{"formula": "gaseous CoCl2(PMe3)⁻", "case": "triplet, anion of: dichloro(trimethylphosphine)cobalt", "xc": "ωB97X-D3(BJ)", "Hirshfeld charge on the Co atom [e]": -0.07, "least positive Hirshfeld charge on one Cl atom [e]": -0.49, "most positive Hirshfeld charge on one Cl atom [e]": -0.47, "Hirshfeld charge on the trimethylphosphine ligand [e]": 0.03, "Hirshfeld spin population on the Co atom": 1.90, "Hirshfeld spin population on each Cl atom": 0.05}